Calculated properties

ωB97M-V//ωB97X-D3(BJ) run on gaseous Mo(NH3), name: amminemolybdenum (remark: a ground state's spin is unsure; the ion is at best metastable) finished: change in the anion's energy on relaxing from the neutral's geometry = 0.00 eV
r2SCAN+rVV10 run on atomic H adsorbed on fluorinated monoclinic HfO2(-111), with 18.3 F per nm², coverage 0.76 per nm² (remark: not checked against measurements; the surface is metastable, as it has a lower form; a bond of the surface opens) finished: adsorption energy (negative if bound) = -0.66 eV, adsorption energy (against half a free H2 molecule) = 1.68 eV